Computed values

Within PBE0@PBE, a sheet of Hf3ZrSeS7 is found to have an ionization potential of 7.08 eV.